DFT results

P substituting for C in Si3C [P3m1] (25% P) was studied in PBE, where its electronic density of states near the Fermi level (within about 0.4 eV) equals 0.174 states/eV per atom.
Neutral V_Hf (next to 6 N) in Hf4CN3 [Pm-3m] (supercell of 32 atoms) was studied in AM05, where its electronic density of states near the Fermi level (within about 0.4 eV) equals 0.220 states/eV per atom.
Within r2SCAN+D3(BJ), neutral V_In in ordered In0.5Ga0.5P [R-3m] (supercell of 28 atoms) is found to have an electronic density of states near the Fermi level (within about 0.4 eV) of 0.495 states/eV per atom.
Within PBEsol, Cu3Pt intermetallic [Pm-3m] is found to have an electronic density of states near the Fermi level (within about 0.4 eV) of 0.402 states/eV per atom.